formula	case	functional	remark	quadrupole coupling C_Q of ²H [MHz]	field-gradient asymmetry η
amorphous In-Ga-Zn oxide (In:Ga:Zn = 1:4:1)	H atom (neighbours Ga at 1.63 Å (which has 5 O), Ga at 1.65 Å (5 O); nearest O at 2.34 and 2.41 Å) at interstitial H (charge -1; as H on metal; nearest metals Ga at 1.6 Å, Ga at 1.6 Å, Ga at 2.5 Å, Ga at 3.1 Å and Ga at 3.3 Å)	r2SCAN	such values missed their lab check, which had only other elements; a learned potential made the glass; usually not the lowest form at this charge; includes a lasting rearrangement of the glass	0.116	0.11
amorphous In-Ga-Zn-O (In:Ga:Zn = 3:2:1)	H atom (neighbours Ga at 1.62 Å (which has 4 O), In at 2.19 Å (5 O); nearest O at 2.51 and 2.52 Å) at an O vacancy holding one H (charge -1; as H on metal; the missing O was bonded to 2 In and 1 Ga; nearest metals Ga at 1.9 Å, In at 2.3 Å, In at 2.3 Å, In at 3.3 Å and In at 3.5 Å)	LAK on r2SCAN geometries	such values missed their lab check, which had only other elements; a learned potential made the glass; it may ionize in a larger cell; metals trap two of the electrons, and in HSE06 such forms are almost never as stable as charge +1	0.056	0.58
amorphous In-Ga-O with In:Ga = 2:1	H atom (of a hydroxyl; nearest O at 0.977 and 1.98 Å; its O has Ga at 2.02 Å (which has 5 O), In at 2.14 Å (4 O), In at 2.48 Å (6 O)) at interstitial H (charge -1; as a hydroxyl; nearest metals Ga at 2.5 Å, In at 2.5 Å, In at 2.9 Å, In at 2.9 Å and Ga at 2.9 Å)	LAK on r2SCAN geometries	such values missed their lab check, which had only other elements; a learned potential made the glass; metals trap two of the electrons, and in HSE06 such forms are almost never as stable as charge +1; includes a lasting rearrangement of the glass	0.256	0.04
am-InGaZnO4	H atom (neighbours Ga at 1.66 Å (which has 4 O), Zn at 1.77 Å (4 O); nearest O at 2.43 and 2.48 Å) at an O vacancy holding one H (charge -1; as H on metal; the missing O was bonded to 2 In and 1 Zn; nearest metals In at 1.8 Å, In at 1.9 Å, Zn at 2.2 Å, Ga at 2.8 Å and Ga at 3.0 Å)	LAK on r2SCAN geometries	such values missed their lab check, which had only other elements; a learned potential made the glass; the structure isn't a minimum in HSE06; it may ionize in a larger cell; metals trap two of the electrons, and in HSE06 such forms are almost never as stable as charge +1	0.064	0.28
amorphous In-Ga oxide (In:Ga = 1:2)	H atom (of a hydroxyl; nearest O at 0.973 and 2.42 Å; its O has Ga at 2.01 Å (which has 5 O), In at 2.20 Å (6 O)) at interstitial H (charge -1; as a hydroxyl; nearest metals Ga at 2.4 Å, Ga at 2.6 Å, In at 2.7 Å, Ga at 2.9 Å and In at 2.9 Å)	LAK on r2SCAN geometries	such values missed their lab check, which had only other elements; a learned potential made the glass; metals trap two of the electrons, and in HSE06 such forms are almost never as stable as charge +1; includes a lasting rearrangement of the glass	0.277	0.02